## NaSbO₃ [R3̄c], compare: structure
PBEsol against the same structure results
energy in PBEsol above the lower structure in its try's report: 81 meV per atom